Computed values

## BCo6Si2 in P-62m, neutral cobalt-on-silicon antisite (Co_Si), supercell size: 27 atoms
hybrid DFT (HSE06) results
average DOS within approximately ±0.4 eV of the Fermi level: 0.201 states/eV per atom
spin polarization near EF: -20.10 %
net spin magnetic moment per cell: 27.9 μB
largest on-site spin moment: 1.936 μB

## AuPd2Si4 in R-3m, germanium incorporated on the silicon sublattice (Ge_Si) (7-fold site), 1 of 28 replaced
hybrid DFT (HSE06) results
average DOS within approximately ±0.4 eV of the Fermi level: 0.256 states/eV per atom

## AlN3Zr4 in P63/mmc
DFT-PBEsol results
average DOS within approximately ±0.4 eV of the Fermi level: 0.263 states/eV per atom

## Rh3W in P63/mmc, strontium incorporated on the rhodium sublattice (Sr_Rh), 1 of 18 replaced
HSE12 results
average DOS within approximately ±0.4 eV of the Fermi level: 0.428 states/eV per atom

## AgC8Ti7 in P4/mmm, long dopant–dopant distance
SCAN+rVV10 results
average DOS within approximately ±0.4 eV of the Fermi level: 0.213 states/eV per atom

## W4Pt4Ag3Au in I4mm
SCAN+rVV10 results
average DOS within approximately ±0.4 eV of the Fermi level: 0.405 states/eV per atom

## Mn4Al13Si4 in I-4m2
hybrid DFT (HSE06) results
average DOS within approximately ±0.4 eV of the Fermi level: 0.340 states/eV per atom
spin polarization near EF: 2.89 %
largest on-site spin moment: 3.111 μB

## Hf2Nb2CN3 in P4/mmm, neutral N vacancy (next to 4 Hf and 2 Nb), 32-atom cell
r2SCAN+SOC results
average DOS within approximately ±0.4 eV of the Fermi level: 0.373 states/eV per atom

## Hf2Se3Te3Ti in P3m1, phosphorus incorporated on the tellurium sublattice (P_Te) (site 3 of 3), 1 of 12 replaced
HSE06+D3(BJ) results
average DOS within approximately ±0.4 eV of the Fermi level: 0.116 states/eV per atom

## AuIr2Ta2 in P4/mbm
hybrid DFT (HSE06) results
average DOS within approximately ±0.4 eV of the Fermi level: 0.424 states/eV per atom
isotropic shear modulus μ (Hill approximation): 85.39 GPa
aggregate Young's modulus Y (VRH): 230.1 GPa
C11: 318.1 GPa
C12: 228.4 GPa
C13: 184.8 GPa

## Ge2La2Pd5 in P4/mmm, neutral lanthanum vacancy (V_La) (12-fold site), supercell size: 36 atoms
BEEF-vdW results
average DOS within approximately ±0.4 eV of the Fermi level: 0.539 states/eV per atom

## CaAg2AlS4 in I-42m, neutral Al vacancy, 32-atom cell
SCAN results
average DOS within approximately ±0.4 eV of the Fermi level: 0.321 states/eV per atom